a-La0.34Al0.07Te0.59O1.79
functional: r2SCAN with HSE06's shift
remark: a learned potential made the glass
calculated Tauc bandgap E_g: 3.762 eV
refractive index at 633 nm: 2.042

amorphous silicon magnesium oxynitride (Mg/(Si+Mg) = 0.09, N/(N+O) = 0.6)
functional: r2SCAN with HSE06's shift
remark: a learned potential made the glass
calculated Tauc bandgap E_g: 4.960 eV
refractive index at 633 nm: 1.838